## bilayer SnPO3F
r2SCAN+rVV10 results
work of separation: 0.314 J/m²
shear stiffness: 43.8 GPa/nm
gap between the layers' outermost nuclei: 1.763 Å